Simulation summary

We ran r²SCAN+rVV10 on the reaction O-H* + HfI4 → O-HfI3* + HI on SiOCH, modeled as methylated amorphous SiO2 with 2.8 Si-CH3 and 1.4 OH per nm² (1.45 nm² periodic slab model) (remark: one patch of a glass that a learned potential made; the slab may have a lower form) and found that its length of the new Hf-O bond in the product is 1.90 Å.